Calculated properties

PET-OMAD-S (machine-learned potential) run on rhombohedral AlAg (space group #166) finished: volume = 16.1 Å³ per atom